DFT results

Compound, Space group, Theory, Computed energy gap [eV]
C13H17BrN2O, P21, HSE06, 4.78